## In-doped wurtzite AlN with In on 16.7% of cation sites, (0001) film, +1% epitaxial strain, one Al40In8N48 SQS supercell, single-domain state
DFT-PBEsol results
remark: the same calculation in r2SCAN+rVV10 missed its lab check
d33,f along the film normal: 5.05 pm/V

## CH3C(C)CH3 on Mo/N-terminated β-Mo2N(001)
rev-vdW-DF2 results
remark: this method missed its lab check
ΔE_form (ref. CH4(g) and H2(g)): 2.28 eV